Ru2Al3 (space group I4/mmm), randomly placed Ru atoms on Al sites, 12.0 per 100 lattice sites, or 20% of the Al sites, begun with parallel moments
functional: PBEsol
remark: a cell changed shape, which a film might not allow
theoretical density: 8.06 g/cm^3
ΔV/V_0 vs. the defect-free crystal with equal site count (uncertainty ≥ 0.5 percentage points): 0.2 %

HfZrO4 (space group Pc), Sb on Hf's site, net spin 1 μB at charge -2 and 0 μB at charge -3, in a metastable form at charge -2
functional: DD-r²SCAN
remark: one charge is never the lowest (negative U); the same atoms are lower as another defect; such barriers missed their lab check, and real ones can be far lower
Marcus barrier for conduction-band electron capture by the -2 charge state: 0.03 eV

dissociation of adsorbed CH3NCH into CH3NC* and H* on Si-terminated Mo5Si3(110)
functional: harmonic transition-state theory on RPBE//rev-vdW-DF2
remark: the barrier may be too low, as DFT didn't follow the whole path; a much lower path may exist
log10 k_f(200 °C) in s⁻¹: 6.9
log10 k_f(300 °C) in s⁻¹: 8.3
log10 k_f(400 °C) in s⁻¹: 9.3
base-10 logarithm of the per-site reverse rate constant in s⁻¹ at 300 °C and unit coverages: 7.6

AbbA BaaB stacking of GaSe-type In2SSe (S-In-In-Se from the bottom) on GaSe-type In2SSe (Se-In-In-S from the bottom), sites lettered from the bottom, anions in capitals
functional: rev-vdW-DF2
remark: not checked against measurements
valence band maximum with respect to the top-surface vacuum level: -5.987 eV
CBM energy referenced to the top-surface vacuum level: -4.823 eV

monoclinic P21/c ZrO2 co-doped with La (12.5%) and Mo (6.25%) on the cation sublattice, stress-free, one quasi-random Zr26La4Mo2O64 cell
functional: r²SCAN+rVV10
remark: the monoclinic phase is strongly distorted
mean La charge state from Bader partitioning, positive for electron loss: 2.16 e
mean Zr charge state from Bader partitioning, positive for electron loss: 2.68 e
mean Mo charge state from Bader partitioning, positive for electron loss: 2.88 e
mean O charge state from Bader partitioning, positive for electron loss: -1.31 e

wurtzite ZnO doped with Sn (2.08% of cation sites), charge-compensated by cation vacancies (2.08% of cation sites), stress-free, one quasi-random Zn46SnO48 cell, single domain
functional: PBEsol
remark: not checked against measurements; the gap is narrow, which makes responses unsure
e33: 1.37 C/m²
e31: -0.53 C/m²
e15: -0.46 C/m²
clamped-film piezoelectric coefficient e31,f: -1.25 C/m²

free-standing (001) slab of antipolar orthorhombic (Pbca) Hf0.5Zr0.5O2 with 6 cation layers, indexed on a 10.0 × 5.2 × 5.1 Å cell, Hf and Zr in alternate planes, bare, doped with 2 Gd for Hf and 1 O vacancy per 53 Å² cell, dopants in the second cation layer
functional: r²SCAN on r²SCAN+rVV10 geometries
remark: the same calculation in r2SCAN+rVV10 missed its lab check; includes a lasting rearrangement of the host; the doped film is only metastable with the dopants in the middle; includes a rearrangement of a face with the dopants in the middle
ΔE_seg with respect to the film centre (negative favours segregation): -0.610 eV per Gd

amorphous In-Ga mixed oxide with a molar In-to-Ga ratio of 1:5, Ga atom (bonded to 5 O; 3.79 Å from the defect) at an O vacancy holding one H (charge -1; as H on metal; the missing O was bonded to 1 In and 2 Ga; nearest metals Ga at 1.6 Å, Ga at 2.0 Å, In at 2.2 Å, Ga at 3.3 Å and Ga at 3.3 Å)
functional: r²SCAN
remark: such values missed their lab check; a learned potential made the glass; metals trap two of the electrons, and in HSE06 such forms are almost never as stable as charge +1
C_Q(⁷¹Ga): 16.6 MHz
electric field gradient asymmetry parameter: 0.70

α-quartz GeO2 (space group P3121), yttrium on the germanium site next to hydrogen in an interstitial position (Y_{Ge}–H_{i}), charge +1, spin 1/2, about C1 symmetry, nucleus: O with 1 Ge at 1.70 Å and 1 Y at 2.06 Å, 3.0 Å from the atom with the most spin
functional: HSE06
remark: a lower, rearranged state exists
site-projected net spin of p character (PAW sphere): 0.015 electrons

SiO2(101) (α-cristobalite, single SiOH: 4.9 nm⁻²), C atom (in C10H28GeO2SbSi2; bonded to 2 H, O and C; one of 2 alike) of the adsorbed product of the step O-Ge(OEt)3* + Sb(SiMe3)3 → O-Ge(OEt)2(Sb(SiMe3)2)* + SiMe3(OEt) (earlier: Ge(OEt)4 binds at O-H and loses OEt as EtOH), coverage 0.61 per nm²
functional: PBEsol ΔSCF on r²SCAN+rVV10 geometries
remark: its lab check passed, but had no case like this; the product may have lower forms; less sure, as electrons probably drifted into a level that the hole pulls down
binding energy E_b of the carbon 1s level with respect to the vacuum level of the surface without adsorbates (calibrated to one measured line): 291.93 eV

zircon (ZrSiO4), oxygen vacancy defect next to hydrogen in an interstitial position (Vac_{O}–H_{i}), charge -2, spin 1/2, about C1 symmetry, nucleus: O with 1 Si at 1.72 Å and 2 Zr at 2.11 to 2.23 Å, 3.81 Å from the atom with the most spin
functional: r²SCAN on HSE06 geometries
remark: in a test radical the isotropic part was over 25% off the all-electron value
isotropic hyperfine parameter a for ¹⁷O: -19.3 MHz
¹⁷O anisotropic HFCC A_aniso (A∥ = A_iso + 2A_aniso): -1.99 MHz

clean (110) surface of molybdenum, O atom (bonded to C and Si, and to Mo of the surface; one of 2 alike) of intact adsorbed (3-aminopropyl)triethoxysilane, coverage 0.65 per nm²
functional: PBEsol ΔSCF on r²SCAN+rVV10 geometries
remark: not checked against measurements
core-level O 1s binding-energy shift (relative to O bonded to C and Si in gaseous APTES, after adding the adsorbate-free surface's work function): 0.44 eV

Zn-doped polar orthorhombic Hf0.5Zr0.5O2 (Pca2₁) with Zn on 3.12% of cation sites and charge-compensating vacancies on 1.56% of O sites, (001) film at 0% biaxial strain, one quasi-random Zr16Hf15ZnO63 cell, lowest unconstrained path found for polarization reversal in 32 formula units
functional: HSE06 on r²SCAN+rVV10 geometries
remark: not checked against measurements; the path passes a structure below both polar states
energy barrier for polarization reversal: 36.8 meV per formula unit

SiH2Cl2* → SiHCl2* + H* on the Si-terminated TaSi2(10-12) surface with 3.9 N(CH3)2/nm² preadsorbed, 1.53 nm² cell
functional: harmonic transition-state theory on rev-vdW-DF2
remark: this method missed its lab check on clean surfaces' barriers; the layer rearranges into a higher form than its reference, and a lower one may exist; the surface itself rearranges; getting through the layer probably has a higher barrier
base-10 logarithm of the per-site reverse rate constant in s⁻¹ at 300 °C and unit coverages: 9.8

sinoite (Si2N2O), fluorine on the oxygen site next to phosphorus on the silicon site (FO–PSi), charge 0, C1 symmetry, atom: the defect's F, with 1 Si as neighbours
functional: r²SCAN
Einstein frequency along the stiffest axis (all other atoms fixed): 716 cm-1
ν̃_E (intermediate-stiffness axis, all other atoms fixed): 227 cm-1
single-atom vibrational frequency in the softest direction with all other atoms frozen: 202 cm-1

CrSi2 (space group P6222), C40 structure, in tension along [2-1-10], other stresses relaxed
functional: HSE06 on r²SCAN geometries
remark: on a coarse k-mesh that may miss the band edges
band gap at the r2SCAN maximum stress: 0.63 eV

Si-H scission by HF (aq., SiH(SiH3)2-H cluster for Si), 4 further explicit waters, etchant at 1 mol/L, associative path
functional: ωB97M-V/SMD//B3LYP-D4
remark: this method missed its lab check
Gibbs energy of activation at 25 °C taken as the largest increase from the reactants or any preceding minimum: 87.4 kJ mol⁻¹
lg(k/s⁻¹) per bond from Eyring theory at 25 °C and c(etchant) = 1 mol/L: -2.5
Eyring log(k_2/M⁻¹ s⁻¹) per bond at 25 °C and infinite dilution: -2.5

W(CO)6 on the bare platinum (111) surface, coverage 0.94 per nm², intact
functional: vdW-DF2
remark: the same calculation in r2SCAN+rVV10 missed its lab check; at best metastable, as a reacted form is lower in r2SCAN+rVV10
ΔE_ads (negative means binding): -0.77 eV

SiH2Cl2* → SiH2Cl* + Cl* on the Si-terminated CoSi2(111) surface with 1.8 PF3/nm² preadsorbed, 1.12 nm² cell
functional: harmonic transition-state theory on r²SCAN+rVV10//rev-vdW-DF2
remark: the same calculation in rev-vdW-DF2 missed its lab check on clean surfaces' barriers
log10 k_f(200 °C) in s⁻¹: 4.0
log10 k_f(300 °C) in s⁻¹: 5.4
log10 k_f(400 °C) in s⁻¹: 6.3
base-10 logarithm of the per-site reverse rate constant in s⁻¹ at 300 °C and unit coverages: -0.6
log10 γ (reaction probability per gas-phase collision with the surface, no blocking by the layer, 300 °C): -6.9

reaction of HBr with Zn(OH)(H2O)2–TeH (model compound for ZnTe) that cleaves the Zn–Te linkage in aqueous solution, 3 further explicit waters, etchant at 1 mol/L, its parts already together, a path on which the metal first binds the new group
functional: r²SCAN-D4/SMD//B3LYP-D4
remark: this method missed its lab check; includes the metal's uptake of water; the metal may hold too few waters
complexation free energy at 25 °C (reactant complex minus separated reactants): -56.4 kJ mol⁻¹
first transition-state free energy referenced to the reactants at infinite separation (zinc–bromine bond formation, 25 °C): -41.9 kJ mol⁻¹
ΔG of the intermediate vs. separated reactants (bond intact, new ligand other than H2O on the metal, 25 °C): -72.3 kJ mol⁻¹
Gibbs energy at 25 °C of the second transition state, where the zinc–tellurium bond breaks, referenced to infinitely separated reactants: -22.9 kJ mol⁻¹
Gibbs free energy change from the separated reactants to the product complex at 25 °C: -33.6 kJ mol⁻¹

amorphous InGaZnO4 quenched at 3 K/ps, O atom (bonded to 1 In, 1 Ga and 2 Zn; 2.73 Å from the defect) at an O vacancy (charge +2; the missing O was bonded to 2 In and 1 Ga; nearest metals In at 2.0 Å, Ga at 2.1 Å, Ga at 2.5 Å, In at 2.7 Å and Ga at 3.3 Å)
functional: LAK on r²SCAN geometries
remark: such values missed their lab check; a learned potential made the glass
¹⁷O quadrupole coupling C_Q (eQV_zz/h): 3.71 MHz

pyridine adsorbed on Si(111), with one F on each top Si atom, coverage 0.87 per nm², intact
functional: RPBE-D3//r²SCAN+rVV10
remark: not checked against measurements; an idealized termination
ΔE_ads (negative means binding): -0.13 eV

a-In–Ga–Zn–O with cation ratio In:Ga:Zn = 1:3:2, O atom (bonded to 1 In, 1 Ga and 1 Zn; 3.22 Å from the defect) at interstitial H (charge -1; as H on metal; nearest metals Zn at 1.8 Å, In at 2.0 Å, Zn at 2.0 Å, Ga at 3.1 Å and Zn at 3.6 Å)
functional: HSE06 on r²SCAN geometries
remark: such values missed their lab check; a learned potential made the glass; usually not the lowest form at this charge; includes a lasting rearrangement of the glass
¹⁷O quadrupole coupling C_Q (eQV_zz/h): 5.31 MHz

dimer-reconstructed diamond(100)-(2×1) capped with one H per dimer atom, etch step (*C)2(*CH)CH + HCl(g) → (*C)2(*CH)CCl + H2(g) (HCl replacing H), 1.01 nm² cell
functional: HSE06-D3(BJ)//r²SCAN+rVV10
remark: r2SCAN+rVV10 missed its lab check on barriers
energy barrier from the adsorbed reactants to the transition state: 3.47 eV
barrier height relative to the separated reactants: 3.32 eV
reverse barrier from the adsorbed products: 2.73 eV
overall energy barrier (largest increase from any state to a subsequent one, including desorption): 3.47 eV